DFT results

(10-1) monoclinic C<sub>4</sub>H<sub>6</sub>O<sub>7</sub>Sr surface (#4), top layer H (out of CH), then 2 O, H, H, O, C, C (out of CH) and H, from the bulk band edges by r2SCAN+rVV10 => valence band maximum below the vacuum level 7.30 eV
monoclinic Zr(PO<sub>4</sub>)F (#15), substitutional nitrogen impurity at the oxygen site, Wyckoff position 8f (0.16, 0.01, 0.41), at the chemical potential limit most favorable to the defect by r2SCAN with HSE06 band edges => energy of formation for net charge +1 with the electron chemical potential at the VBM 0.80 eV, energy of formation for net charge 0 with the electron chemical potential at the VBM 2.66 eV, energy of formation for net charge -1 with the electron chemical potential at the VBM 5.45 eV
tetragonal Ca<sub>3</sub>Al<sub>2</sub>O<sub>6</sub> (#139), substitutional lanthanum impurity at the calcium site, reduced coordinates (0, 0, 0.18), position 4e by DFT-HSE06 => (1+/0) thermodynamic transition level above the valence band edge 3.60 eV, (1+/0) thermodynamic transition level below the conduction band edge 0.60 eV, (0/1−) thermodynamic transition level above the valence band edge 3.96 eV, (0/1−) thermodynamic transition level below the conduction band edge 0.24 eV
(111) B2 NiGa surface, top layer a half-occupied layer of Ga, then Ni by DFT-r2SCAN => E<sub>vac</sub> − E<sub>F</sub> 4.67 eV